Simulation summary

gas-phase addition of Si2H6 to VOCl3 to form V(SiH3O)(SiH3)Cl3 by ωB97X-D3(BJ) => Hirshfeld atomic charge on vanadium in reactant 1 0.45 e, interatomic distance of the second reactant's Si–Si bond involved in the reaction 2.33 angstrom, Mayer bond index of the reacting Si–Si bond of the second reactant 0.95, Hirshfeld charge of the reacting Si atom in the second reactant 0.2 e